{"compound": "InHg", "space_group": "#166", "system": "+1.2% isotropic strain within the (0001) plane", "method": "PET-OMAD-S (machine-learned potential)", "strain-induced change in total energy [meV atom⁻¹]": 0.715, "average in-plane stress (σxx + σyy)/2 (tensile > 0) [GPa]": 0.385}
{"compound": "SnGeSiN₄", "space_group": "#6", "system": "-2% isotropic strain within the (001) plane", "method": "PET-OMAD-S (machine-learned potential)", "strain-induced change in total energy [meV atom⁻¹]": 9.417, "average in-plane stress (σxx + σyy)/2 (tensile > 0) [GPa]": -5.889}
{"compound": "Bi3Te2Se", "space_group": "P3m1", "system": "-1% biaxial strain in the (0001) plane", "method": "GFN1-xTB (tight binding)", "strain-induced change in total energy [meV atom⁻¹]": 1.052, "average in-plane stress (σxx + σyy)/2 (tensile > 0) [GPa]": -0.555}
{"compound": "strontium lanthanum gallate (SrLaGaO₄)", "space_group": "#107", "system": "-1.5% isotropic strain within the (100) plane", "method": "PET-MAD-S 1.6 (machine-learned potential)", "strain-induced change in total energy [meV atom⁻¹]": 5.331, "average in-plane stress (σxx + σyy)/2 (tensile > 0) [GPa]": -4.392}
{"compound": "rutile (titanium dioxide)", "system": "uniaxial strain ∥ [001]: -0.8%", "method": "Buckingham (force field)", "strain-induced change in total energy [meV atom⁻¹]": 0.744, "uniaxial stress σ (positive in tension) [GPa]": -2.953}
{"compound": "WSeTe", "system": "atomically thin sheet, +4.5% in-plane biaxial strain", "method": "PBEsol", "strain-induced change in total energy [meV atom⁻¹]": 49.67, "average in-plane stress σ2D (+ tensile, − compressive) [N/m]": 4.939}
{"compound": "half-Heusler TiCoSb", "space_group": "F-43m", "system": "+2.4% uniaxial strain along [110]", "method": "PBEsol", "strain-induced change in total energy [meV atom⁻¹]": 5.782, "uniaxial stress σ (positive in tension) [GPa]": 4.710}
{"compound": "Sn₂In₂AuSb", "space_group": "#160", "system": "-1.2% isotropic strain within the (0001) plane", "method": "r²SCAN", "remark": "doubtful", "strain-induced change in total energy [meV atom⁻¹]": 1.626}
{"compound": "BiNbLi₂O₆", "space_group": "#146", "system": "uniaxial [11̄00] strain of -2.4%, laterally clamped", "method": "SevenNet-0 (machine-learned potential)", "strain-induced change in total energy [meV atom⁻¹]": 3.151, "uniaxial stress σ (positive in tension) [GPa]": -3.387}
{"compound": "CuAgSc₂Cl₈", "space_group": "#81", "system": "+1.5% isotropic strain within the (110) plane", "method": "PBEsol", "strain-induced change in total energy [meV atom⁻¹]": 0.275, "average in-plane stress (σxx + σyy)/2 (tensile > 0) [GPa]": 0.183}
{"compound": "boron arsenide (BAs)", "space_group": "#194", "system": "under biaxial strain of +3% in the (0001) plane, other dimensions fixed", "method": "GFN1-xTB (tight binding)", "strain-induced change in total energy [meV atom⁻¹]": 47.51, "average in-plane stress (σxx + σyy)/2 (tensile > 0) [GPa]": 13.55}
{"compound": "ZrHfS₄", "space_group": "#164", "system": "+1.6% isotropic strain within the (0001) plane", "method": "LDA", "strain-induced change in total energy [meV atom⁻¹]": 5.459, "average in-plane stress (σxx + σyy)/2 (tensile > 0) [GPa]": 2.626}
{"compound": "GaInAs₂", "space_group": "#8", "system": "uniaxial [010] strain of +2.4%, laterally clamped", "method": "PET-OMat-S+D3(BJ) (machine-learned potential)", "strain-induced change in total energy [meV atom⁻¹]": 4.744, "uniaxial stress σ (positive in tension) [GPa]": 2.384}
{"compound": "Al₄GaAs₅", "space_group": "#8", "system": "uniaxial strain ∥ [001]: -2%", "method": "GFN1-xTB (tight binding)", "strain-induced change in total energy [meV atom⁻¹]": 2.662, "uniaxial stress σ (positive in tension) [GPa]": -1.914}
{"compound": "BaSrTi2O6", "space_group": "P4/mmm", "system": "-0.75% biaxial strain in the (001) plane", "method": "LDA", "strain-induced change in total energy [meV atom⁻¹]": 1.912, "average in-plane stress (σxx + σyy)/2 (tensile > 0) [GPa]": -3.154}
{"compound": "Co₃Rh", "space_group": "#65", "system": "+1.6% isotropic strain within the (010) plane", "method": "MACE-MPA-0 (machine-learned potential)", "strain-induced change in total energy [meV atom⁻¹]": 5.018, "average in-plane stress (σxx + σyy)/2 (tensile > 0) [GPa]": 3.896}
{"compound": "Cu", "space_group": "Fm-3m", "system": "+1.6% uniaxial strain along [110], other dimensions held", "method": "EAM (force field)", "strain-induced change in total energy [meV atom⁻¹]": 1.989, "uniaxial stress σ (positive in tension) [GPa]": 3.288}
{"compound": "Ni₅Co₃B₄", "space_group": "#38", "system": "under biaxial strain of -3% in the (001) plane, other dimensions fixed", "method": "PET-OMat-S (machine-learned potential)", "strain-induced change in total energy [meV atom⁻¹]": 31.47, "average in-plane stress (σxx + σyy)/2 (tensile > 0) [GPa]": -21.04}
{"compound": "ScAlN2", "space_group": "R3m", "system": "+0.75% biaxial strain in the (10-10) plane", "method": "PBEsol", "strain-induced change in total energy [meV atom⁻¹]": 1.218, "average in-plane stress (σxx + σyy)/2 (tensile > 0) [GPa]": 2.229}
{"compound": "NiPd", "space_group": "#187", "system": "+0.75% isotropic strain within the (101̄0) plane", "method": "SevenNet-l3i5 (machine-learned potential)", "strain-induced change in total energy [meV atom⁻¹]": 1.156, "average in-plane stress (σxx + σyy)/2 (tensile > 0) [GPa]": 1.830}
{"compound": "hafnium diselenide (HfSe₂)", "system": "atomically thin sheet, -1% in-plane biaxial strain", "method": "BLYP", "strain-induced change in total energy [meV atom⁻¹]": 2.748, "average in-plane stress σ2D (+ tensile, − compressive) [N/m]": -1.046}
{"compound": "AlGaO₃", "space_group": "#4", "system": "uniaxial strain ∥ [100]: -0.75%", "method": "PBE", "strain-induced change in total energy [meV atom⁻¹]": 0.190, "uniaxial stress σ (positive in tension) [GPa]": -0.599}
{"compound": "PbMg", "space_group": "#123", "system": "+2.4% isotropic strain within the (001) plane", "method": "PBE+D3(BJ)", "remark": "doubtful", "strain-induced change in total energy [meV atom⁻¹]": 3.189}
{"compound": "HfSnSiO₆", "space_group": "#3", "system": "uniaxial [010] strain of +3%, laterally clamped", "method": "PET-OMAD-S (machine-learned potential)", "strain-induced change in total energy [meV atom⁻¹]": 5.704, "uniaxial stress σ (positive in tension) [GPa]": 3.047}
{"compound": "GaInSe₂", "space_group": "#160", "system": "-2.4% isotropic strain within the (0001) plane", "method": "LDA", "strain-induced change in total energy [meV atom⁻¹]": 9.808, "average in-plane stress (σxx + σyy)/2 (tensile > 0) [GPa]": -2.648}
{"compound": "Mg₃Al₃InSc₂O₁₂", "space_group": "#8", "system": "+1% isotropic strain within the (001) plane", "method": "PBEsol", "strain-induced change in total energy [meV atom⁻¹]": 1.791, "average in-plane stress (σxx + σyy)/2 (tensile > 0) [GPa]": 2.811}
{"compound": "TiHfCl₈", "space_group": "#3", "system": "uniaxial strain ∥ [001]: +1.5%", "method": "optB88-vdW", "strain-induced change in total energy [meV atom⁻¹]": 0.334, "uniaxial stress σ (positive in tension) [GPa]": 0.261}
{"compound": "MgZnO2", "space_group": "R-3m", "system": "+1.5% biaxial strain in the (0001) plane", "method": "PBE", "strain-induced change in total energy [meV atom⁻¹]": 4.082, "average in-plane stress (σxx + σyy)/2 (tensile > 0) [GPa]": 4.810}
{"compound": "Sn₂Ge₅Si", "space_group": "#121", "system": "-2% isotropic strain within the (001) plane", "method": "PBEsol", "strain-induced change in total energy [meV atom⁻¹]": 7.355, "average in-plane stress (σxx + σyy)/2 (tensile > 0) [GPa]": -2.327}
{"compound": "TlSe-type thallium indium ditelluride", "space_group": "#140", "system": "under biaxial strain of +2% in the (110) plane, other dimensions fixed", "method": "LDA", "strain-induced change in total energy [meV atom⁻¹]": 5.266, "average in-plane stress (σxx + σyy)/2 (tensile > 0) [GPa]": 1.419}
{"compound": "W₂TeO₉", "space_group": "#123", "system": "-1% isotropic strain within the (001) plane", "method": "r²SCAN", "strain-induced change in total energy [meV atom⁻¹]": 6.351, "average in-plane stress (σxx + σyy)/2 (tensile > 0) [GPa]": -7.207}
{"compound": "molybdenum diselenide (MoSe₂)", "system": "atomically thin sheet, uniaxial strain of -1.2% in the sheet plane, transverse to the shortest primitive vector", "method": "Stillinger-Weber (force field)", "strain-induced change in total energy [meV atom⁻¹]": 1.485, "uniaxial stress (tension positive) [N/m]": -1.251}